Simulation summary

crystal; symmetry; case; method; result
SrCuBi2; P4/nmm; -; r2SCAN+rVV10; "optical absorption per unit volume of a small spherical particle in water between 400 and 700 nm 22 μm²/μm³; optical absorption per unit volume of a small spherical particle in water between 700 and 1350 nm 6.8 μm²/μm³"
Ba2AsSe5; Cm; -; r2SCAN+rVV10; average volume per atom 30.0 Å³ per atom
LaAu2In2; I4/mmm; -; r2SCAN meta-GGA; theoretical VBM–CBM gap 0.00 eV
Ni2TiIn; Fm-3m; -; r2SCAN meta-GGA; "R(450 nm) 55 %; R(550 nm) 47 %; R(633 nm) 52 %; R(650 nm) 52 %"
TiTa2Rh3; Cmmm; -; r2SCAN meta-GGA; "⟨q_Bader⟩(Ti) 1.42 e; ⟨q_Bader⟩(Ta) 1.11 e; ⟨q_Bader⟩(Rh) -1.21 e"
ordered Mg0.25Zn1.75Ga3; R-3; -; r2SCAN meta-GGA; "imaginary part of the interband dielectric function at 3 eV 9.5; imaginary part of the interband dielectric function at 5 eV 1.9"
ScIrPdSn; F-43m; 193Ir Mössbauer spectroscopy; r2SCAN meta-GGA; "Ir Mössbauer shift δ (w.r.t. Ir metal) 0.19 mm/s; quadrupolar splitting for Ir 0.00 mm/s"
FeRhIr2; I4/mmm; -; r2SCAN meta-GGA; "CIE 1976 lightness 88; redness (a*) -1; CIELAB b* -1; chroma C* 2"
Mg3Rh3CuGa2; P-62m; -; r2SCAN meta-GGA; "imaginary part of the interband dielectric function at 0.5 eV 37; imaginary part of the interband dielectric function at 0.75 eV 32; imaginary part of the interband dielectric function at 1 eV 35; imaginary part of the interband dielectric function at 1.25 eV 23; imaginary part of the interband dielectric function at 1.5 eV 19; imaginary part of the interband dielectric function at 2 eV 14"
LiBiSnTe3; P3m1; -; r2SCAN+rVV10 shifted to the HSE06 gap; "RI (long-wavelength limit) 4.60; high-frequency dielectric constant 21.2; refractive index at a wavelength of 589 nm 7.23; optical birefringence (λ → ∞) 0.209; optical birefringence at 589 nm 0.108; direct optical absorption onset E_onset at 1 μm⁻¹ 1.05 eV"
ordered Sr0.5Ca0.5Br2; P2/m; -; r2SCAN+rVV10; "effective mass of holes normal to the (100) plane 0.64 m0; b-axis hole effective mass 2.0 m0; m*_h,∥c 2.1 m0"
AcSI; R-3m; -; r2SCAN+rVV10; "electron DOS mass m_de 3.6 m0; N_c at 300 K 1.7e+20 cm⁻³; energy difference between the first and second conduction bands 0.95 eV; m_h 1.4 m0; m_dh* 1.4 m0; N_v at 300 K 4.3e+19 cm⁻³"
LaAgAu; Pmma; -; r2SCAN meta-GGA; "optical absorption per unit volume of a small spherical particle in water between 400 and 700 nm 34 μm²/μm³; optical absorption per unit volume of a small spherical particle in water between 700 and 1350 nm 4.3 μm²/μm³"
Rb2AuGaCl6; P1; -; r2SCAN+rVV10; "mean atoms-in-molecules (AIM) basin volume for Rb 29.0 Å3; mean atoms-in-molecules (AIM) basin volume for Au 32.3 Å3; mean atoms-in-molecules (AIM) basin volume for Ga 10.8 Å3; mean atoms-in-molecules (AIM) basin volume for Cl 32.7 Å3"
MnFe2InC; C2/m; -; r2SCAN meta-GGA; "ħω_p 2.77 eV; v_F,rms 3.13 ×10⁵ m/s; electrical resistivity times electron MFP 20.8 ×10⁻¹⁶ Ω m²; minimum plasma frequency 2.57 eV; ħω_p (max) 3.10 eV; resistivity × MFP along the best axis 16.5 ×10⁻¹⁶ Ω m²"
Mg2VN3; C2/c; -; r2SCAN meta-GGA; formation energy from the elements -1.14 eV/atom
Sr2CdO2Br2; C2/m; -; r2SCAN with spin–orbit coupling; "VB spin splitting 0.00 meV; valence-band linear Rashba/Dresselhaus spin-splitting coefficient 0.00 eV Å; conduction band spin-splitting energy 0.00 meV; conduction-band spin-splitting coefficient α 0.00 eV Å"
MgZr2Zn6; P6/mmm; -; r2SCAN meta-GGA; K_0 96 GPa
LaRhSn2; Cmcm; -; r2SCAN meta-GGA; "⟨q_Bader⟩(La) 1.54 e; ⟨q_Bader⟩(Rh) -1.15 e; ⟨q_Bader⟩(Sn) -0.19 e"
Ag2HgSnSe2S2; Fmm2; -; HSE06 with spin–orbit coupling; conduction-band effective mass 0.11 m0
Ce2Hf2O7; Fd-3m; -; r2SCAN+U; "Ce-projected spin moment magnitude from a calculation with spin-orbit coupling 0.92 Bohr magnetons; total spin moment M_spin with spin–orbit coupling (SOC) 1.98 μB per formula unit"
MgIr7; Fm-3m; -; r2SCAN meta-GGA; "elastic constant C11 501 GPa; elastic constant C12 234 GPa; elastic constant C44 232 GPa"
Ti2InC; R3m; -; r2SCAN meta-GGA; "d_NN(Ti–C) 2.11 Å; d_NN(Ti–In) 3.03 Å"
LiAcBe2H8; P-3; -; r2SCAN meta-GGA; "ratio of bulk to shear moduli (K/G) 1.04; longitudinal speed of sound 3.92 km s⁻¹; transverse acoustic velocity 2.54 km s⁻¹; Debye-averaged speed of sound 2.79 km s⁻¹; θ_Debye 380 K; minimal lattice thermal conductivity (k_min) 1.0 W/m·K"
CaCuW2O8; P-1; -; r2SCAN shifted to the HSE06 gap; "RI (long-wavelength limit) 2.05; high-frequency dielectric constant 4.20; refractive index at a wavelength of 589 nm 2.10; optical birefringence (λ → ∞) 0.222; optical birefringence at 589 nm 0.254; V-number 25"
Na2N2F; R-3m; -; r2SCAN meta-GGA; formation energy from the elements -1.25 eV/atom
CrMn3Pt12; P4/mmm; -; r2SCAN meta-GGA; "⟨q_Bader⟩(Cr) 1.21 e; ⟨q_Bader⟩(Mn) 1.12 e; ⟨q_Bader⟩(Pt) -0.38 e"
Ba2Sr2Sb3; C2/m; -; r2SCAN+rVV10; average volume per atom 40.5 Å³ per atom
Y2Co(SO4)2(TeO3)2; P-1; -; r2SCAN+U; "elastic constant C44 39.6 GPa; elastic constant C55 39.3 GPa; elastic constant C66 24.8 GPa; elastic constant C14 6.0 GPa; elastic constant C15 -14.2 GPa; elastic constant C16 18.3 GPa"
Ba2TaO3N; Immm; -; r2SCAN meta-GGA; "band gap pressure coefficient -8.1 meV/GPa; theoretical dE_g/d ln V 0.98 eV; theoretical change in the smallest direct energy gap per unit volumetric strain 0.98 eV; bulk modulus of elasticity 121 GPa"
MgCoP; P4/nmm; -; r2SCAN meta-GGA; K_0 116 GPa
Na4MgNi4O10; P1; -; HSE06 hybrid DFT; theoretical E_g^dir 1.96 eV